Simulation summary

At the PBEsol ΔSCF on HSE06 geometries level, a Si atom (bonded to 4 O at 1.61 to 1.63 Å; 1.9 Å into the amorphous SiO2 from the interface) in a stack of model structure 4 for the SiO₂-on-Si(001) system (remark: atoms' shifts narrowly missed their lab check; one small model of the interface; the frozen core made Si's shifts 12% too large in test molecules; includes this model's interface dipole) shows a core-level Si 2p binding-energy shift (relative to the mean line inside the Si) of 3.34 eV, an initial-state part of the Si 2p shift (relative to the mean line inside the Si) of 1.39 eV and a final-state (screening) part of the Si 2p shift (relative to the mean line inside the Si) of 1.95 eV.